Computed values

Within r2SCAN with HSE06 band edges, Y incorporated on the Hf sublattice (YHf) in zircon-type HfSiO$_{4}$ (chemical potentials referenced to the elemental phases) (remark: not checked against measurements) is found to have an E$_{form}$ (E$_{F}$ at midgap) of 0.27 eV and a lowest-formation-energy charge state at midgap of -1 e.
As incorporated on the Te sublattice (AsTe) in 2H-MoTe$_{2}$ (space group P6$_{3}$/mmc) (chemical potentials referenced to the elemental phases) was studied in r2SCAN+rVV10 with HSE06 band edges (remark: not checked against measurements), where its E$_{form}$ (E$_{F}$ at midgap) equals 0.59 eV and its lowest-formation-energy charge state at midgap equals -1 e.
Within rev-vdW-DF2 with HSE06 band edges, Zr incorporated on the Al sublattice (ZrAl) in YAG (Y$_{3}$Al$_{5}$O$_{12}$) (space group Ia$\bar{3}$d) (substitutional 16a site bonded to 6 O, mean bond length at the site 1.92 Å, atoms exchanged with the pure elemental phases) (remark: not checked against measurements) is found to have an E$_{form}$ (E$_{F}$ at midgap) of -0.88 eV and a lowest-formation-energy charge state at midgap of 1 e.
Ta incorporated on the Ge sublattice (TaGe) in zinc-blende Ge$_{0.5}$Si$_{0.5}$ (space group F$\bar{4}$3m) (chemical potentials referenced to the elemental phases) was studied in HSE06 (remark: a hybrid suits this metal reservoir poorly; not checked against measurements), where its E$_{form}$ (E$_{F}$ at midgap) equals 3.43 eV, its lowest-formation-energy charge state at midgap equals -1 e, its formation energy at the VBM for charge state +1 equals 3.37 eV, its formation energy at the VBM for charge state 0 equals 3.43 eV and its formation energy at the VBM for charge state -1 equals 3.97 eV.